Calculations on Li4Nb3V3Sb2O16 in Cm, no. 8 with r2SCAN+U yield a density of states effective mass for electrons of 4.5 m0, an effective density of states for electrons at room temperature of 2.4e+20 cm^-3, a splitting between the lowest CB and the next like-spin CB of 0.06 eV, an energy separation to the opposite-spin conduction band minimum of 0.05 eV, a hole effective mass of 9.6 m0 and a hole density-of-states effective mass of 12 m0. Calculations on Tl2HfBr2Cl4 in C2/m with r2SCAN+rVV10 yield a density of states effective mass for electrons of 3.7 m0, an effective density of states for electrons at room temperature of 1.8e+20 cm^-3, an energy difference between the first and second conduction bands of 0.00 eV, a hole effective mass of 1.6 m0, a hole density-of-states effective mass of 3.5 m0 and a N_V (300 K) of 1.7e+20 cm^-3. With r2SCAN+rVV10, we obtain for C9H14N4O3 in Pc a density of states effective mass for electrons of 5.1 m0, an effective density of states for electrons at room temperature of 2.9e+20 cm^-3, an energy difference between the first and second conduction bands of 0.00 eV, a hole effective mass of 4.5 m0, a hole density-of-states effective mass of 8.3 m0 and a N_V (300 K) of 6e+20 cm^-3. With r2SCAN+rVV10, we obtain for C6H6AgNO2 in P21/c, no. 14 a density of states effective mass for electrons of 6.8 m0, an effective density of states for electrons at room temperature of 4.5e+20 cm^-3, an energy difference between the first and second conduction bands of 0.00 eV, a hole effective mass of 4.3 m0, a hole density-of-states effective mass of 5.6 m0 and a N_V (300 K) of 3.4e+20 cm^-3. With r²SCAN, we obtain for Ca4BiO(PO4)3 in P21/m, no. 11 a density of states effective mass for electrons of 2.0 m0, an effective density of states for electrons at room temperature of 7e+19 cm^-3, an energy difference between the first and second conduction bands of 0.20 eV, a hole effective mass of 2.3 m0, a hole density-of-states effective mass of 4.6 m0 and a N_V (300 K) of 2.5e+20 cm^-3. Calculations on CaCl2-type calcium bromide in Pnnm, no. 58 with r2SCAN+rVV10 yield a density of states effective mass for electrons of 0.86 m0, an effective density of states for electrons at room temperature of 2e+19 cm^-3, an energy difference between the first and second conduction bands of 0.32 eV, a hole effective mass of 2.3 m0, a hole density-of-states effective mass of 2.5 m0 and a N_V (300 K) of 9.9e+19 cm^-3. With r2SCAN+rVV10, we obtain for CrPSe4 in P-1 a density of states effective mass for electrons of 2.6 m0, an effective density of states for electrons at room temperature of 1.1e+20 cm^-3, a splitting between the lowest CB and the next like-spin CB of 0.34 eV, a hole effective mass of 3.0 m0, a hole density-of-states effective mass of 5.3 m0 and a N_V (300 K) of 3e+20 cm^-3. Calculations on CsMgGaF6 in Imma with r²SCAN yield a density of states effective mass for electrons of 0.54 m0, an effective density of states for electrons at room temperature of 1e+19 cm^-3, an energy difference between the first and second conduction bands of 2.59 eV, a hole effective mass of 9.4 m0, a hole density-of-states effective mass of 13 m0 and a N_V (300 K) of 1.2e+21 cm^-3. Calculations on C14H26NiO6 in P-1, no. 2 with r2SCAN+rVV10 yield a density of states effective mass for electrons of 13 m0, an effective density of states for electrons at room temperature of 1.2e+21 cm^-3, a splitting between the lowest CB and the next like-spin CB of 0.04 eV, an energy separation to the opposite-spin conduction band minimum of 0.00 eV, a hole effective mass of 28 m0 and a hole density-of-states effective mass of 8.5 m0. With r²SCAN, we obtain for Ra2LuAmO6 in Fm-3m, no. 225 a density of states effective mass for electrons of 14 m0, an effective density of states for electrons at room temperature of 1.4e+21 cm^-3, a splitting between the lowest CB and the next like-spin CB of 0.01 eV, a hole effective mass of 5.1 m0, a hole density-of-states effective mass of 7.6 m0 and a N_V (300 K) of 5.3e+20 cm^-3. With r2SCAN+rVV10, we obtain for Sr2SnTe3 in Immm, no. 71 a density of states effective mass for electrons of 0.99 m0, an effective density of states for electrons at room temperature of 2.5e+19 cm^-3, an energy difference between the first and second conduction bands of 1.39 eV, a hole effective mass of 0.37 m0, a hole density-of-states effective mass of 2.8 m0 and a N_V (300 K) of 1.2e+20 cm^-3. Calculations on Cs2PuBr4Cl2 in C2/m with r2SCAN+rVV10 yield a density of states effective mass for electrons of 15 m0, an effective density of states for electrons at room temperature of 1.5e+21 cm^-3, a splitting between the lowest CB and the next like-spin CB of 0.24 eV, a hole effective mass of 4.8 m0, a hole density-of-states effective mass of 7.1 m0 and a N_V (300 K) of 4.8e+20 cm^-3. Calculations on Li3Mg2UO6 in C2/m, no. 12 with r2SCAN+U yield a density of states effective mass for electrons of 8.1 m0, an effective density of states for electrons at room temperature of 5.7e+20 cm^-3, a splitting between the lowest CB and the next like-spin CB of 0.00 eV, an energy separation to the opposite-spin conduction band minimum of 0.08 eV, a hole effective mass of 49 m0 and a hole density-of-states effective mass of 18 m0. With r²SCAN, we obtain for neodymium formate (Nd(HCO2)3) in R3m, no. 160 a density of states effective mass for electrons of 2.1 m0, an effective density of states for electrons at room temperature of 7.7e+19 cm^-3, an energy difference between the first and second conduction bands of 0.00 eV, a hole effective mass of 2.3 m0, a hole density-of-states effective mass of 17 m0 and a N_V (300 K) of 1.8e+21 cm^-3. With r²SCAN, we obtain for Hf15SiO32 in P1, no. 1 a density of states effective mass for electrons of 3.4 m0, an effective density of states for electrons at room temperature of 1.6e+20 cm^-3, an energy difference between the first and second conduction bands of 0.08 eV, a hole effective mass of 4.6 m0, a hole density-of-states effective mass of 6.7 m0 and a N_V (300 K) of 4.3e+20 cm^-3. Calculations on Ba9Nb2(N3)N9 in P-1, no. 2 with r²SCAN yield a density of states effective mass for electrons of 6.6 m0, an effective density of states for electrons at room temperature of 4.3e+20 cm^-3, an energy difference between the first and second conduction bands of 0.01 eV, a hole effective mass of 13 m0, a hole density-of-states effective mass of 9.1 m0 and a N_V (300 K) of 6.8e+20 cm^-3. Calculations on C26H22N6 in P-1 with r2SCAN+rVV10 yield a density of states effective mass for electrons of 7.1 m0, an effective density of states for electrons at room temperature of 4.7e+20 cm^-3, an energy difference between the first and second conduction bands of 1.09 eV, a hole effective mass of 4.0 m0, a hole density-of-states effective mass of 4.4 m0 and a N_V (300 K) of 2.3e+20 cm^-3. Calculations on TlCuIF2 in P21/m, no. 11 with r²SCAN yield a density of states effective mass for electrons of 1.9 m0, an effective density of states for electrons at room temperature of 6.8e+19 cm^-3, a splitting between the lowest CB and the next like-spin CB of 0.00 eV, an energy separation to the opposite-spin conduction band minimum of 3.22 eV, a hole effective mass of 1.0 m0 and a hole density-of-states effective mass of 1.3 m0. Calculations on Ca4ZrN4 in P-1, no. 2 with r²SCAN yield a density of states effective mass for electrons of 0.47 m0, an effective density of states for electrons at room temperature of 8e+18 cm^-3, an energy difference between the first and second conduction bands of 0.69 eV, a hole effective mass of 3.0 m0, a hole density-of-states effective mass of 3.7 m0 and a N_V (300 K) of 1.8e+20 cm^-3. With r2SCAN+rVV10, we obtain for ordered Cs0.25Rb0.75I in Cmmm, no. 65 a density of states effective mass for electrons of 0.34 m0, an effective density of states for electrons at room temperature of 5.1e+18 cm^-3, an energy difference between the first and second conduction bands of 0.49 eV, a hole effective mass of 2.5 m0, a hole density-of-states effective mass of 4.7 m0 and a N_V (300 K) of 2.6e+20 cm^-3. Calculations on LiNbTe3O12 in P2 with r²SCAN yield a density of states effective mass for electrons of 0.60 m0, an effective density of states for electrons at room temperature of 1.2e+19 cm^-3, an energy difference between the first and second conduction bands of 1.04 eV, a hole effective mass of 3.2 m0, a hole density-of-states effective mass of 3.0 m0 and a N_V (300 K) of 1.3e+20 cm^-3. Calculations on C8H9ClN4O in P-1, no. 2 with r2SCAN+rVV10 yield a density of states effective mass for electrons of 3.0 m0, an effective density of states for electrons at room temperature of 1.3e+20 cm^-3, an energy difference between the first and second conduction bands of 0.19 eV, a hole effective mass of 7.9 m0, a hole density-of-states effective mass of 7.1 m0 and a N_V (300 K) of 4.8e+20 cm^-3. With r2SCAN+rVV10, we obtain for C7H6Cu2I2N2 in P21/c a density of states effective mass for electrons of 3.1 m0, an effective density of states for electrons at room temperature of 1.4e+20 cm^-3, an energy difference between the first and second conduction bands of 0.00 eV, a hole effective mass of 1.4 m0, a hole density-of-states effective mass of 6.6 m0 and a N_V (300 K) of 4.3e+20 cm^-3. Calculations on Cs2RhBr2F4 in I4/mmm, no. 139 with r2SCAN+rVV10 yield a density of states effective mass for electrons of 10 m0, an effective density of states for electrons at room temperature of 8.3e+20 cm^-3, a splitting between the lowest CB and the next like-spin CB of 1.48 eV, an energy separation to the opposite-spin conduction band minimum of 1.05 eV, a hole effective mass of 2.5 m0 and a hole density-of-states effective mass of 2.5 m0.